Simulation summary

diamond cubic Si (space group Fd3̄m, #227), Feᵢ-Hᵢ, charge +1, Cs symmetry, local vibrational mode: the 2nd highest of 2, mainly a stretch of Si-H by PBEsol at r2SCAN's lattice => harmonic wavenumber for a supercell of 64 lattice sites with single-k-point sampling 1291 cm-1